{"compound": "LaAg6Al2", "space_group": "P4/mmm", "method": "r²SCAN", "interband imaginary permittivity ε″ at 3 eV": 5.0, "interband imaginary permittivity ε″ at 5 eV": 6.7}